DFT results

crystal, symmetry, system, theory, remark, result
gas-phase ligand exchange between Hf(CH3O)(CH3)3 and Al(CH3)3 to form Hf(CH3)4 and Al(CH3O)(CH3)2, -, -, collision-limit rate theory on PBE0-D3(BJ)//ωB97X-D3(BJ), "not checked against measurements; no saddle was found, and the real rate may be far lower", log10 of an upper limit on the rate constant (cm³ molecule⁻¹ s⁻¹) at 100 °C in the high-pressure limit -17.3; log10 of an upper limit on the rate constant (cm³ molecule⁻¹ s⁻¹) at 200 °C in the high-pressure limit -15.6; log10 of an upper limit on the rate constant (cm³ molecule⁻¹ s⁻¹) at 300 °C in the high-pressure limit -14.4; log10 of an upper limit on the rate constant (cm³ molecule⁻¹ s⁻¹) at 400 °C in the high-pressure limit -13.6
amorphous phase of In-Ga-Zn-O with 2:1:3 cation stoichiometry, -, "O atom (bonded to 1 Ga and 2 Zn at 1.81 to 1.98 Å), sample 7, generated by quenching, no defect introduced", LAK on r2SCAN geometries, such values missed their lab check; a learned potential made the glass, electric quadrupole coupling constant C_Q of the O-17 nucleus 3.00 MHz
"indium gallium oxide (amorphous, 1 In per 2 Ga)", -, "O atom (bonded to 1 In and 2 Ga; to 2 In and 2 Ga without the defect; 2.47 Å from the defect) at interstitial H (charge +1; as a hydroxyl; nearest metals Ga at 2.5 Å, In at 2.9 Å, In at 2.9 Å, Ga at 3.0 Å and Ga at 3.2 Å)", HSE06 on r2SCAN geometries, such values missed their lab check; a learned potential made the glass; the structure isn't a minimum in HSE06, electric quadrupole coupling constant C_Q of the O-17 nucleus 4.05 MHz
Ta4N3, I4/mmm, "Cd-for-Ta substitution (CdTa), ordered-vacancy NaCl-type structure, most stable of the symmetry-inequivalent sites", PBEsol on r2SCAN geometries, not checked against measurements, dissolution energy of Cd with elemental bulk Cd and Ta as reference states 3.29 eV